Calculated properties

HfO2 (Pca21), F on O's site next to Sr on Hf's site, charge 0, spin 1/2, on the O site with 3 Hf at a mean 2.10 Å, about C1 symmetry, nucleus: O with 3 Hf at 2.03 to 2.14 Å, 4.54 Å from the atom with the most spin by r²SCAN on HSE06 geometries (remark: this charge is never the stable one; the electron may be partly the host's own; in a test radical the isotropic part was over 25% off the all-electron value) → ¹⁷O A_iso -3.66 MHz, electron–nuclear dipolar coupling constant T for ¹⁷O (A∥ = A_iso + 2T) -3.70 MHz
amorphous In-Ga oxide (In:Ga = 1:2), O atom (bonded to 1 In and 3 Ga at 1.83 to 2.60 Å), defect-free, quenched sample 4 by HSE06 on r²SCAN geometries (remark: such values missed their lab check; a learned potential made the glass; the sign means little, as η is near 1) → C_Q(¹⁷O) 2.93 MHz
iridium (Fm-3m), off-center O_Ir paired with off-center S_Ir, 108-site cell, pair separation 2.92 Å (lattice sites 2.72 Å apart), no host neighbours in common, CN(O–Ir) = 3, CN(S–Ir) = 4 by r2SCAN (remark: this method missed its lab check on indium's pairs in Cu and Ag; may include binding to the vacancies beside the guests) → E_bind (> 0 attractive, < 0 repulsive) 0.818 eV
adsorbate-free amorphous InGaZnO4, loss peak (mostly the symmetric C-H stretch of CH3 bonded to Al; the higher in wavenumber of 2 such) in the infrared difference spectrum (after less before, reacting groups only, field normal to the surface, 20 cm-1 line width) of the step AlMe2* → AlMe* + Me* (earlier: AlMe3 monomer dissociates at its bond to Me), 1.2 nm² surface cell by r²SCAN+rVV10 (remark: such values missed their lab check in r2SCAN+rVV10; one small patch, and a learned potential made the glass; the product may have lower forms) → harmonic normal-mode frequency 2990 cm⁻¹
interstitial O in amorphous In-Ga-Zn oxide (In:Ga:Zn = 2:1:2), at a site where it rests at charge 0 as a peroxide ion, with O bonded to Zn at 1.95 Å, In at 2.14 Å, and O bonded to In at 2.17 Å, In at 2.34 Å by HISS (remark: a learned potential made the glass; not checked against measurements, and a related check on crystals missed; one site in one model) → (0/-2) transition level below the conduction band 0.98 eV
3C-SiC (F-43m), interstitial Si, 3C polytype, charge +3, spin 1/2, about C3v symmetry, nucleus: Si with 4 C at 1.81 to 2.01 Å and 1 Si at 2.40 Å, 2.4 Å from the atom with the most spin, mean of 3 alike by HSE06 (remark: the cell is far too small for this state; the isotropic part lacks core polarization) → Si-29 contact hyperfine constant -5.93 MHz, anisotropic HF interaction constant b for ²⁹Si (defined by A∥ = a + 2b) -2.78 MHz
c-CH2CHCHCH2CHCHCHCH/Rh(100) by detailed balance with unit sticking on r²SCAN+rVV10//rev-vdW-DF2 (remark: the same calculation in rev-vdW-DF2 missed its lab check on binding energies) → log₁₀ of the desorption rate coefficient in s⁻¹ at 200 °C -27.2, log₁₀ of the desorption rate coefficient in s⁻¹ at 300 °C -19.2, log₁₀ of the desorption rate coefficient in s⁻¹ at 400 °C -13.6
borophosphosilicate glass with three B and two P to 14 Si (modelled as Si28B6P4O75), reaction Si-O + HBr → Si-Br + H-O of one molecule with one Si-O bond, at one 1.6 Å bond picked for a low product, with the attacked Si bonded to 4 O, and the leaving O to 1 B and 1 Si at an angle of 140° to the bond by r²SCAN+rVV10 (remark: this method missed its lab check on reaction energies; the glass is a bond-switching model) → ΔE_rxn (vs. free molecule + empty glass, negative = favourable) -0.19 eV
gallium on the hafnium site near the interface of a-HfO2 on a-InGaZn4O7, 2.1 Å from interface 2 in a-HfO2, coordinated by 8 O by HISS (remark: one site in one model; involves a charge at which the stack's own anions bond to each other; the same calculation in HSE06 missed its lab check) → effective correlation energy U (negative for negative-U behavior), charge state +1 1.44 eV, effective correlation energy U (negative for negative-U behavior), charge state 0 -1.33 eV
reaction Ti(N(CH3)2)2Cl2* → Ti(CH3NCH2)(N(CH3)2)Cl2* + H* on Si-terminated C54-TiSi2(111) precovered with 17.6 Ti per nm², supercell area of 1.36 nm² by harmonic transition-state theory on optB88-vdW//rev-vdW-DF2 (remark: the same calculation in rev-vdW-DF2 missed its lab check on clean surfaces' barriers; may be too fast, as any rise to the separated fragments isn't counted) → log10 of the reactive sticking coefficient at 300 °C 0.0
gas-phase protolytic ligand exchange between RhF6 and (CH3)3CNH2 forming Rh((CH3)3CNH)F5 and HF by r²SCAN-D4//ωB97X-D3(BJ) (remark: the same calculation in ωB97M-V missed its lab check on transition metals' reaction enthalpies; a species has a lower, rearranged form; a species is a high-lying quartet, not what would really form) → 298 K reaction enthalpy -138.5 kJ/mol
bulk solid Nd(iPr-guan)3, 4 formula units per primitive cell of the C2/c molecular crystal by rev-vdW-DF2 → d_avg(Nd–N) 2.489 angstrom, smallest intermolecular H–H separation 2.22 angstrom, shortest intermolecular C···H distance 2.79 angstrom, smallest intermolecular C–C separation 3.54 angstrom
C on Si's site near the interface of nitrided SiO2 on the polar faces of 4H-SiC, 1.9 Å into the amorphous SiO2 from interface 2, the C face, (000-1), of 4H-SiC against nitrided SiO2, at a site bonded to 4 O by HSE06 (remark: one site in one model; this method missed its lab check) → thermodynamic charge-state transition energy (+1/0) measured from the valence band top of amorphous SiO2 2.84 eV, trap level (+1/0) below EC of a-SiO2 4.64 eV
cyclo[CCHCHCHCHCH]* → CHCHCHCHCHC* on Co(0001) by harmonic transition-state theory on RPBE//rev-vdW-DF2 → log10 of the forward rate coefficient in s⁻¹ at 200 °C 5.0, log10 of the forward rate coefficient in s⁻¹ at 300 °C 6.4, log10 of the forward rate coefficient in s⁻¹ at 400 °C 7.3, log10 of the reverse rate constant in s⁻¹ at 300 °C 7.4
amorphous indium gallium zinc oxide with an atomic ratio of In:Ga:Zn = 3:1:1, O atom (bonded to 2 In and 1 Zn; 2.59 Å from the defect) at interstitial H (charge -1; as a hydroxyl; nearest metals Zn at 2.5 Å, In at 2.6 Å, In at 2.6 Å, Ga at 2.6 Å and In at 2.9 Å) by LAK on r²SCAN geometries (remark: such values missed their lab check; a learned potential made the glass; metals trap two of the electrons, and in HSE06 such forms are almost never as stable as charge +1; includes a lasting rearrangement of the glass) → C_Q(¹⁷O) 3.17 MHz
O_i near the Al2O3/Al0.25Ga0.75N(0001) interface, 0.5 Å into the Al0.25Ga0.75N from interface 1, the Ga face, (0001), of Al0.25Ga0.75N against Al2O3, bonded to 1 Al + 3 Ga at charge +2, bonded to 1 Al + 2 Ga at charge -2 by HISS (remark: one site in one model; a metastable level in HSE06; includes a wider rearrangement of the stack; its depth differs with its charge; the same calculation in HSE06 missed its lab check) → ε(0/-1) − E_VBM, Al0.25Ga0.75N 3.90 eV
a-La2O3/a-SiO2 interface with a nearby oxygen vacancy, 2.4 Å from interface 1 in a-La2O3, coordinated by 3 La by HSE06 (remark: one site in one model; the glass itself may hold the carrier; this method missed its lab check; includes rebonding) → charge transition level above the a-La2O3 VBM for +1 → 0, at the fixed geometry of the initial charge state 4.58 eV, reorganisation energy released in charge state 0 after vertical charge transition from +1 0.70 eV, charge transition level above the a-La2O3 VBM for 0 → +1, at the fixed geometry of the initial charge state 3.13 eV, reorganisation energy released in charge state +1 after vertical charge transition from 0 0.74 eV, ΔQ (+1/0) 5.2 amu^½ Å
silicon carbodiimide nitride (Aea2), vanadium substitutional on C by DD-RSH-CAM (remark: the carriers may be the host's own; a charge may not be stable; this method missed its lab check) → highest stable charge state 2 e, lowest stable charge state -4 e
Al3 Hf1 (I4/mmm), free-standing wire, 1.15 nm across and running along [100],, D0₂₂ structure, 24 atoms per repeat, Al18Hf6, 300 K, current along the wire axis by r2SCAN (remark: not checked against measurements; partly reconstructed from the ideal cut) → G_ball 5.22 G₀, conductance per unit cross-section in the ballistic limit 0.389 ×10¹⁵ S/m², ballistic G/A as a fraction of the bulk value 0.746, conductivity normalised by its bulk value at the same constant τ 0.280
the reaction Ti(N(CH3)2)3Cp(g) + 33/8 SiH2Cl2(g) → TiSi(s) + 2 SiHCl3(g) + 3 CH3NCH2(g) + 9/8 SiCl2(g) + 5/2 C2H4(g) + 17/8 H2(g) by RPBE//rev-vdW-DF2 (remark: this method missed its lab check, putting depositions too far uphill) → reaction energy (electronic) 4.21 eV, reaction free energy at 200 °C with each gas at 1 bar -0.13 eV, reaction free energy at 300 °C with each gas at 1 bar -0.96 eV, reaction free energy at 400 °C with each gas at 1 bar -1.79 eV
zinc-blende-type AlN alloyed with Mg and Sn at cation fractions of 8.33% and 8.33%, respectively, fully relaxed, single Al40Mg4Sn4N48 SQS by HSE06 on r²SCAN+rVV10 geometries (remark: not checked against measurements) → E_VBM − E_VBM(wurtzite), aligned at the anions 0.23 eV, ΔEc relative to wurtzite (anion-aligned) -0.02 eV
adsorbate-free GaP(110), reaction H2O(g) → OH* + H* (dissociative adsorption; OH goes to the Ga atom and H to the P atom) at two bonded surface atoms (bare Ga and bare P), cell area 1.25 nm² by r²SCAN+rVV10 → μz(TS) − μz(initial surface) per cell with z pointing out of the surface 0.11 e Å, product-state change in the outward cell dipole, referenced to the surface before the step -0.13 e Å
wurtzite-phase ZnO in which sulfur occupies 8.33% of the anion positions, unstrained Zn48O44S4 supercell by HSE06 (remark: not checked against measurements) → static k value perpendicular to the c-axis at fixed strain 8.44, ε33^S (static) 9.47
As vacancy near the Al2O3/In-terminated InAs(001) interface, 5.1 Å into the InAs from interface 1, the upper cation-terminated (001) face of InAs against Al2O3, at a site bonded to 4 In, Fermi level at the VBM of InAs, against grey As by r2SCAN (remark: one site in one model; not checked against measurements) → formation energy, charge state +1 2.46 eV, formation energy, charge state 0 2.96 eV, formation energy, charge state -1 3.25 eV, formation energy, charge state -2 4.11 eV
the aqueous cleavage of the Si-N bond of SiF3-NHSiH3 (a cluster model of silicon nitride) by F⁻, 2 further explicit waters, etchant at 1 mol/L, associative path by PBE0-D3(BJ)/SMD//B3LYP-D4 (remark: this method missed its lab check; the change with temperature is unreliable; ωB97M-V's Si-N barriers are far below those from measured etch rates) → log10 of the reaction rate per bond in 1/s from the Eyring equation at 80 °C with 1 M etchant 5.8
vacancy-compensated Sc-doped Pca2₁ HfO2, Sc on 6.25% of cation sites and vacancies on 1.56% of O sites, Hf30Sc2O63 SQS supercell, one configuration, matched to the polar phase's (111) plane at 0% biaxial strain, own lowest-energy orientation by r²SCAN+rVV10 (remark: not checked against measurements) → total energy relative to the ferroelectric orthorhombic (Pca2_1) film -0.1 meV per formula unit
clean AlN(10-10) surface, surface N atom (bonded to 3 Al, and to Sn of the adsorbate; 0.1 Å above the adsorbate-free surface's top heavy atom) beside reacted Sn(NMe2)4 (split into C4H12N2Sn (on Al and N), C2H6N (on Al and N) and C2H6N (on Al)), adsorbed at an areal density of 0.59/nm² by r²SCAN on r²SCAN+rVV10 geometries (remark: other products may be lower) → Bader effective charge of nitrogen in the ground state -2.22 e, q_Bader(N) with the core hole (hole charge included) -1.70 e
nickel monosilicide (Pnma), I interstitial, preferred site, I chemical potential from I2(g) by r²SCAN+rVV10 on rescaled r²SCAN geometries (remark: not checked against measurements; the lowest interstitial has a host atom off its site, which may take a high barrier to reach; the small cell strains the interstitial, raising its energy) → dissolution energy neglecting zero-point vibrations 6.71 eV, ΔE_sol (with r2SCAN ZPE correction) 6.73 eV
RuO2 adsorbed on Al/Ru-terminated RuAl(110) by RPBE//rev-vdW-DF2 (remark: the same calculation in rev-vdW-DF2 missed its lab check) → energy of adsorption (negative = exothermic) -3.72 eV, formation energy E_f with respect to solid ruthenium and gaseous H2O and H2 1.55 eV
Ti diffusion in bulk Al by RPBE (remark: the same calculation in r2SCAN missed its lab check) → relative energy of substitutional Ti, referenced to the most stable Ti state there 0.00 eV, energy of the Ti_Al–V_Al pair relative to the most stable Ti state there 0.57 eV
the gas-phase protolysis BH2CH3 + H2 → BH3 + CH4 by ωB97X-D3(BJ) → change in entropy from reactants to products at 298 K and 1 bar -3.4 J/(mol K), ΣZPE(products) − ΣZPE(reactants) 13.3 kJ/mol
HBr/Si-terminated Mo3Si(110) with an Br precoverage of 7.4 nm⁻², supercell area of 1.35 nm² by RPBE//rev-vdW-DF2 (remark: the same calculation in rev-vdW-DF2 missed its lab check on clean surfaces) → energy of adsorption (negative = exothermic) 0.06 eV